crystal  symmetry  theory  electronic density of states near the Fermi level (within about 0.2 eV) [states/eV per atom]
Al3CuNi3Pt  No. 99  r²SCAN  0.417